Calculations on the point defect Ni_i in ordered PbZr0.5Ti0.5O3 (R3m) (each chemical potential set to the energy per atom of the pure element) with HSE06 (remark: a lower state may be missing; a hybrid suits this metal reservoir poorly; not checked against measurements) yield an energy of defect formation with the Fermi level at the gap centre of 0.51 eV, a q minimizing the formation energy E_f(q) at E_F = E_g/2 above the VBM of 2 e, a defect formation energy at the valence band maximum (q = +4) of -4.83 eV, a defect formation energy at the valence band maximum (q = +3) of -4.42 eV, a defect formation energy at the valence band maximum (q = +2) of -3.42 eV and a defect formation energy at the valence band maximum (q = +1) of -1.33 eV.

With rev-vdW-DF2 with HSE06 band edges, we obtain for the point defect Ca_Si in Si (each chemical potential set to the energy per atom of the pure element) (remark: not converged with the cell's size; not checked against measurements) an energy of defect formation with the Fermi level at the gap centre of 2.67 eV and a q minimizing the formation energy E_f(q) at E_F = E_g/2 above the VBM of 0.00 e.

With rev-vdW-DF2 with HSE06 band edges, we obtain for interstitial C in zinc-blende GaAs (F-43m) (with the pure elements as reservoirs) (remark: a lower state may be missing; not checked against measurements) an energy of defect formation with the Fermi level at the gap centre of 4.94 eV and a q minimizing the formation energy E_f(q) at E_F = E_g/2 above the VBM of 0.00 e.

Calculations on the point defect Ni_W in 2H-WSe2 (each chemical potential set to the energy per atom of the pure element) with HSE06 (remark: a hybrid suits this metal reservoir poorly; not checked against measurements) yield an energy of defect formation with the Fermi level at the gap centre of 3.54 eV, a q minimizing the formation energy E_f(q) at E_F = E_g/2 above the VBM of -1 e, a defect formation energy at the valence band maximum (q = +1) of 3.56 eV, a defect formation energy at the valence band maximum (q = 0) of 3.62 eV, a defect formation energy at the valence band maximum (q = -1) of 4.30 eV and a defect formation energy at the valence band maximum (q = -2) of 5.59 eV.

Calculations on the point defect Ta_i in gamma-InSe (each chemical potential set to the energy per atom of the pure element) with HSE06 (remark: a lower state may be missing; a hybrid suits this metal reservoir poorly; not checked against measurements) yield an energy of defect formation with the Fermi level at the gap centre of 2.79 eV, a q minimizing the formation energy E_f(q) at E_F = E_g/2 above the VBM of 2 e, a defect formation energy at the valence band maximum (q = +3) of 1.41 eV, a defect formation energy at the valence band maximum (q = +2) of 1.64 eV and a defect formation energy at the valence band maximum (q = -1) of 4.64 eV.

Calculations on Sc on Ce's site in ceria (CeO2) (Fm-3m) (with the pure elements as reservoirs) with r2SCAN with HSE06 band edges (remark: not checked against measurements) yield an energy of defect formation with the Fermi level at the gap centre of 2.47 eV and a q minimizing the formation energy E_f(q) at E_F = E_g/2 above the VBM of -1 e.

With rev-vdW-DF2 with HSE06 band edges, we obtain for Ga on Si's site in alpha-Si3N4 (P31c) (on the 6c site with 4 N neighbours at a mean 1.73 Å, with the pure elements as reservoirs) (remark: not checked against measurements) an energy of defect formation with the Fermi level at the gap centre of 1.76 eV and a q minimizing the formation energy E_f(q) at E_F = E_g/2 above the VBM of -1 e.

With r2SCAN with HSE06 band edges, we obtain for the point defect Sb_Hf in ordered Hf0.5Zr0.5O2 (P21) (ordered compound, μ_i set to the pure elements) (remark: not checked against measurements) an energy of defect formation with the Fermi level at the gap centre of 7.59 eV and a q minimizing the formation energy E_f(q) at E_F = E_g/2 above the VBM of 1 e.